Computed values

Zr<sub>2</sub>FeRu in Fm-3m, cubic by r2SCAN meta-GGA (remark: metallic, and in good metals electrons carry most of the heat) -> Pugh's ratio B/G 2.45, longitudinal acoustic velocity 5.45 km s⁻¹, transverse elastic wave velocity v<sub>t</sub> 2.81 km s⁻¹, Debye-averaged speed of sound 3.14 km s⁻¹, θ<sub>D</sub> 365 K, minimum phonon thermal conductivity 0.94 W/m·K
MnFeAlS<sub>4</sub> in P4<sub>1</sub>22, tetragonal by r2SCAN meta-GGA -> shear modulus 35.6 GPa, E-modulus 93.2 GPa, lateral contraction ratio ν 0.31, crystal density 3.41 g/cc, bulk modulus 81.0 GPa, A^U 0.69
Ca<sub>2</sub>La in Cmcm, orthorhombic by r2SCAN meta-GGA -> E<sub>f</sub> 0.02 eV/atom
K<sub>4</sub>NpS<sub>5</sub> in I4/m, tetragonal by r2SCAN+rVV10 shifted to the HSE06 gap -> refractive index in the long-wavelength limit 2.31, ε<sub>inf</sub> 5.35, RI at 589 nm 2.69, birefringence in the long-wavelength limit 0.058, birefringence at 589 nm 0.881, direct-transition absorption onset at α = 1 × 10⁴ cm⁻¹ 1.78 eV
Ag8Zn3Al2 in C2/m by r2SCAN meta-GGA -> Bader partial charge averaged over Ag sites -0.36 e, Bader partial charge averaged over Zn sites 0.12 e, Bader partial charge averaged over Al sites 1.26 e
ZnIn<sub>5</sub>S<sub>8</sub> in F-43m, cubic by r2SCAN meta-GGA -> ⟨V<sub>Bader</sub>⟩(Zn) 14.9 Å^3, ⟨V<sub>Bader</sub>⟩(In) 16.5 Å^3, ⟨V<sub>Bader</sub>⟩(S) 27.6 Å^3
CsTlPdBr<sub>4</sub> in Pmmm, orthorhombic by r2SCAN+rVV10 -> mean energy of the filled palladium 4d states measured from the valence band edge -1.55 eV, per-atom electron population of the occupied Br(4p) states 5.4, mean energy of the filled bromine 4p states measured from the valence band edge -1.95 eV
TiNb<sub>2</sub>Te<sub>2</sub>Se<sub>4</sub> in Cm, monoclinic by r2SCAN+rVV10 -> per-atom electron population of the occupied Ti(3d) states 2.9, band center ε_3d − E<sub>F</sub> of occupied Ti states -1.81 eV, per-atom electron population of the occupied Nb(4d) states 4.0, per-atom electron population of the occupied Te(5s) states 1.8, band center ε_5s − E<sub>F</sub> of occupied Te states -10.99 eV, per-atom electron population of the occupied Te(5p) states 4.3